According to PBE, LaBiIn2O6 [P-3m1] has a calculated band gap of 1.53 eV. According to PBEsol, ZrTiN2 [R-3m] ((0001) in-plane biaxial strain of -1.5%) has a density of states within about 0.2 eV of the Fermi level of 0.337 states/eV per atom, an energy relative to the unstrained cell of 7.505 meV/atom and a mean in-plane stress, positive in tension of -7.691 GPa. At the PBEsol level, BaSrRu2O6 [Amm2] shows a density of states within about 0.2 eV of the Fermi level of 0.632 states/eV per atom. At the GFN1-xTB (tight binding) level, W6Ag [Fmmm] (+1.6% biaxial strain in the (100) plane) shows an energy relative to the unstrained cell of 7.027 meV/atom and a mean in-plane stress, positive in tension of 3.848 GPa. At the PBE level, A15 V3As [Pm-3n] shows a volume of 13.2 Å³/atom. At the SevenNet-l3i5 (machine-learned potential) level, ScBi2MnO6 [R3] shows a lowest optical phonon at the zone centre (negative if imaginary) of -245.5 cm⁻¹. At the PBEsol level, GeSn3Si2N8 [C2] (-0.75% biaxial strain in the (001) plane) shows a hole mass (harmonic mean over directions) of 1.397 m_e, an energy relative to the unstrained cell of 1.606 meV/atom and a mean in-plane stress, positive in tension of -2.290 GPa. At the MACE-MPA-0 (machine-learned potential) level, In3AuSn [Cm] (-2% [010] uniaxial strain) (remark: doubtful: it relaxed to a cell whose proportions differ from the given one's by over 8%) shows a volume of 25.7 Å³/atom. According to SevenNet-0 (machine-learned potential), CuAu-I ordered InGaAs2 [P-4m2] has a volume of 26.7 Å³/atom. According to MS2, a two-dimensional (2D) nanosheet of Ti3SeS5 (in the Hf3SeS5 lattice) (remark: doubtful) has an ionization potential of 6.40 eV. At the r2SCAN level, Pb2SnTiO6 [R3m] shows a hole mass (harmonic mean over directions) of 0.785 m_e and an energy relative to the Pmm2 structure of 3.07 meV/atom. According to PBE, MnCoP [P-62m] ((0001) in-plane biaxial strain of +2.4%) has a magnetic moment of 1.03 μB/atom. When unstrained MnCoP (Pnma) is measured, the saturation moment per atom is 1 μB (approximate). At the PBEsol level, NbWO5 [Amm2] shows a formation energy of -2.42 eV/atom. According to r2SCAN+D3(BJ), Bi2Se [P-3m1] ((0001) in-plane biaxial strain of -0.5%) has a density of states within about 0.4 eV of the Fermi level of 0.437 states/eV per atom, an energy relative to the unstrained cell of 0.247 meV/atom and a mean in-plane stress, positive in tension of -0.364 GPa. At the MACE-MPA-0 (machine-learned potential) level, PbRuO3 [Pm-3m] (at 2.5 GPa) shows a volume of 12.7 Å³/atom. At the LDA (VWN) level, Ga2ScAlO6 [R3] shows a calculated smallest direct gap of 4.021 eV.